With r²SCAN, we obtain for In$_{6}$PSb$_{5}$ (space group P3m1, No. 156) a min. optical phonon freq. at Γ (imag. as negative) of 23.70 1/cm, a mean phonon thermal conductivity κ$_{ph}$ at a temperature of 300 K of 8.896 W/mK, a κ$_{L}$ (⊥ c, 300 K) of 9.513 W/mK and a direction-averaged lattice contribution to the thermal conductivity at 300 K with every element isotopically pure of 8.933 W/mK.